niobium indium carbide MAX phase by HSE06 => electronic DOS in a window of about ±0.2 eV centered on the Fermi energy 0.351 states/eV per atom
orthorhombic CdZnMg₃ [Imm2] by HSEsol => electronic DOS in a window of about ±0.2 eV centered on the Fermi energy 0.261 states/eV per atom